Computed values

Te₆As₇P (Pm, no. 6) by r2SCAN+D3(BJ) (remark: doubtful: it includes the strain energy of another functional's geometry) → energy of mixing from Te3As4 and Te3P4 in the R-3m structure -0.329 meV/atom
Te₆As₃P₅ (Pm, no. 6) by r2SCAN+D3(BJ) (remark: doubtful: it includes the strain energy of another functional's geometry) → energy of mixing from Te3As4 and Te3P4 in the R-3m structure -4.259 meV/atom